* MnP-type palladium monogermanide: DFT (PBEsol) formation energy -0.51 eV/atom
* TiPdSi2 (P21/m), +2.4% biaxial strain in the (100) plane: PBEsol+SOC density of states within about 0.2 eV of the Fermi level 0.345 states/eV per atom